Calculated properties

Crystal  Symmetry  System  Functional  Remark  Result
Fe2Co4CGe2  I4/mmm  (101) surface, 16.5 Å film  r2SCAN  -  magnetic moment 0.87 μB/atom
orthorhombic Rh2Ge  Pnma, No. 62  -  SOGGA  doubtful: it includes the strain energy of another functional's geometry  formation energy -0.52 eV/atom
tetragonal Sc2AgLiSe4  I-4, No. 82  -  PBEsol  -  volume 26.1 Å³/atom
triclinic ordered Cd0.125Zn0.875S0.75Se0.25  P1, No. 1  As_Se (next to 4 Zn), sublattice concentration 1/4  r2SCAN  -  lattice constant a 3.858 Å; lattice constant b 6.784 Å; lattice constant c 13.41 Å; mean distance from the doped site to its 4 nearest neighbours 2.404 Å; change in volume per atom -0.136 %
tetragonal Pt3Co4  I4/mmm, No. 139  -  r2SCAN+rVV10  -  density of states within about 0.2 eV of the Fermi level 0.791 states/eV per atom; spin polarisation near the Fermi level -61.73 %; largest spin moment on one atom 2.079 μB
orthorhombic ordered YSc3Sb1.5As2.5  Imm2, No. 44  -  r2SCAN  -  density 5.226 g/cm³; mean distance to the nearest neighbour 2.810 Å; lattice constant a 8.135 Å; lattice constant b 11.41 Å; lattice constant c 8.128 Å; mean distance from Sb to its 6 nearest neighbours 2.893 Å
trigonal BiCoTlCl6  P312, No. 149  (11-20) surface plane, 13.4 Å thick layer  r2SCAN+rVV10  -  largest spin moment on one atom 2.646 μB
orthorhombic CuIrB  Fdd2, No. 43  -  MS-PBEl  doubtful: it includes the strain energy of another functional's geometry  formation energy -0.13 eV/atom
Ni3AgAl4  P4/mmm  (110) surface, 8.1 Å film  r2SCAN+rVV10  -  calculated band gap 0.00 eV
CaLaPd4Ga2  P-6m2  -  PET-OMAD-S (machine-learned potential)  without LO-TO splitting  highest zone-center phonon 209 cm-1
KZnB3O6  P-1  Bi substituting for Zn, 1 in 4  r2SCAN  -  substitution energy 2.83 eV
TiWO4  -  film, in (110) orientation,, ~7 Å thick ({100} of the parent tetragonal lattice), outermost O replaced by Se  WC  -  ionization potential 5.28 eV
tetragonal PdRhCa2N  P4/mmm, No. 123  -  PBEsol+DMFT  -  largest lasting moment of a d shell in the paramagnet 0.056 μB; largest instantaneous moment of a d shell 1.169 μB
trigonal TiZr2Se6  P-3m1, No. 164  -  r2SCAN+D3(BJ)  -  lattice constant a 3.713 Å; lattice constant c 18.32 Å
hexagonal SnPd6Sb2  P-62m, No. 189  neutral V_Pd (12-fold site), supercell size: 27 atoms  PBEsol  -  density of states within about 0.4 eV of the Fermi level 0.379 states/eV per atom
tetragonal Ag2MgGeS4  I-4, No. 82  (100) surface plane, 11.3 Å thick layer  vdW-DF3-opt2  doubtful: it includes the strain energy of another functional's geometry  surface energy 0.69 J/m2